Calculated properties

r2SCANh run on barium protactinium oxide BaPa2O6 (P-3m1) finished: volume = 15 Å³ per atom
r2SCAN+rVV10 run on Na2SrGeSe4 (I-42m) finished: energy of formation = -1.2 eV per atom
DFT-r2SCAN run on magnesium beryllium niobium sulfide MgBe2Nb2S6 (Pm) finished: volume = 17 Å³ per atom
r2SCAN+rVV10 run on potassium bismuth titanium oxide KBiTi2O6 (P4mm) finished: energy of formation = -2.7 eV per atom
DFT-r2SCAN run on potassium silver copper fluoride K2AgCuF6 (P2_1/m) finished: net moment = 0.1 μB per atom
r2SCAN+rVV10 run on thallium gadolinium selenide TlGdSe2 (R-3m) finished: net moment = 0.0 μB per atom
r2SCAN+rVV10 run on TaRb2NF4 (P4mm) finished: bulk modulus = 29 GPa
DFT-r2SCAN run on potassium lithium europium phosphide KLi3Eu2P3 (P-6m2) finished: volume = 22 Å³ per atom